First-principles data

rhombohedral Sn₄Sb₂P [R-3m] | r2SCAN+rVV10 | formation energy per atom: 0.00 eV per atom
monoclinic MoAl₂ [C2/c] | r²SCAN | formation energy per atom: -0.24 eV per atom
Mg16Zr32BN15 [R-3m], no spin | r²SCAN | formation energy per atom: -0.94 eV per atom
monoclinic CrIr₅ [C2/m] | r²SCAN | formation energy per atom: -0.12 eV per atom
MgSnP2 [I-42d] | r2SCAN+rVV10 | formation energy per atom: -0.41 eV per atom
orthorhombic Ca₃Mo₂O₇ [Cmc2₁] | r2SCAN+U | formation energy per atom: -2.73 eV per atom
monoclinic Ni₄Au₂Si₇ [C2/m] | r²SCAN | formation energy per atom: -0.33 eV per atom
hexagonal LaNiSb [P6₃/mmc] | vdW-DF-cx | formation energy per atom: -0.89 eV per atom
tetragonal LiCaSnN [I4mm] | r2SCAN+rVV10 | formation energy per atom: -0.72 eV per atom
Zr5Se8 [Cm] | r2SCAN+rVV10 | formation energy per atom: -1.51 eV per atom
monoclinic SrGe₇N₁₀ [Pc] | r²SCAN | formation energy per atom: -0.26 eV per atom
orthorhombic Tl₂Cu₂SnS₄ [Ibam] | r²SCAN | formation energy per atom: -0.42 eV per atom
cubic SrZr₆₃ [Im-3m] | r²SCAN | formation energy per atom: 0.13 eV per atom
rhombohedral ordered ZnSe₀.₅S₀.₅ [R3m] | HSE | formation energy per atom: -0.91 eV per atom
tetragonal CsBeP [P4/nmm] | r²SCAN | formation energy per atom: -0.44 eV per atom
trigonal AlGeP [P3m1] | r²SCAN | formation energy per atom: -0.43 eV per atom